DFT results

cubic Ba2BiScO6 (Fm-3m, no. 225) | r2SCAN+rVV10 | density 7.11 g/cc | decomposition energy ΔE_d (compound minus competing phases) -113 meV/atom | atomisation energy per atom 5.59 eV/atom
trigonal Ga3BSe6 (P31m, no. 157) | r2SCAN+rVV10 | V/N 24.7 Å3/atom
rhombohedral beryllium carbonate (R-3c, no. 167) | DFT (r2SCAN) | density 3.21 g/cc | decomposition energy ΔE_d (compound minus competing phases) 272 meV/atom | atomisation energy per atom 5.78 eV/atom
cubic Y2NH3 (Pn-3m, no. 224) | hybrid DFT (HSE06) | theoretical electronic band gap 0.89 eV
MgZn9In2Te12 (R3m) | DFT (r2SCAN) | theoretical smallest direct band-gap energy E_g,dir 1.05 eV
InN (P42/mnm), interstitial Cu | DFT (r2SCAN) (remark: may include the filling of a band) | interstitial copper binding energy -1.88 eV
Zr3MoSi4O16 (P-4m2), no spin | DFT (r2SCAN) | V/N 10.8 Å3/atom
K6MgI8 (Fm-3m) | r2SCAN+rVV10 | bulk modulus 13 GPa
(331) cubic Co2BeSi surface (Fm-3m, no. 225) | DFT (r2SCAN) | WF 4.75 eV
Ni3Ga3Ge (R-3m), (0001) surface, no spin | DFT (r2SCAN) | WF 4.97 eV
monoclinic AgCoSbTe3 (P21, no. 4) | r2SCAN+rVV10 | magnetic moment 0.00 μ_B/atom
trigonal Li18Hf8TiN18 (P-3m1, no. 164) | r2SCANh | theoretical electronic band gap 2.61 eV
AgAl15O24 (R3), neutral O vacancy, O-rich | DFT (r2SCAN) | defect formation energy 2.10 eV
triclinic Ga8Ti7RuO28 (P1, no. 1) | hybrid DFT (HSE06) | magnetic moment 0.00 μ_B/atom
monoclinic tin(II) phosphite (Cc, no. 9) | DFT (r2SCAN) | shear modulus of elasticity 15 GPa | elastic modulus 33 GPa
cubic BaVF7 (Pa-3, no. 205) | DFT (r2SCAN) | magnetic moment 0.00 μ_B/atom
monoclinic Mo4GaSi7 (Pm, no. 6) | DFT (r2SCAN) | V/N 14.3 Å3/atom
Hf2Ta3Si4 (Pnma) | DFT (r2SCAN) | shear modulus of elasticity 116 GPa | elastic modulus 290 GPa
monoclinic TiFe24Zn7 (Cm, no. 8) | DFT (r2SCAN) (remark: the magnetic order is undecided) | maximum local magnetic moment 2.88 μB | μ_0M 1.84 T | magnitude of the spin polarisation of the Fermi-level density of states 46 % | E(lowest non-FM order) − E(FM) 3 meV per magnetic atom
tetragonal ZnTeO4 (P4/m, no. 83) | DFT-PBEsol | magnetic moment 0.00 μ_B/atom
orthorhombic VW2B4 (Immm, no. 71), rich: B | DFT (r2SCAN) | surface energy of the easiest face's energetically favored termination at the upper limit of the B chemical potential 2.30 J/m2 | work function Φ for the most stable facet and termination at the B-rich limit 4.71 eV
monoclinic Mg2TaN3 (C2/m, no. 12) | DFT (r2SCAN) | density 7.23 g/cc | decomposition energy ΔE_d (compound minus competing phases) -205 meV/atom | atomisation energy per atom 5.61 eV/atom
orthorhombic CuNiAsO4 (Cmcm, no. 63) | r2SCAN+U | shear modulus of elasticity 54 GPa | elastic modulus 144 GPa
Sc3GeSe2 (Immm) | DFT (r2SCAN) | V/N 20.7 Å3/atom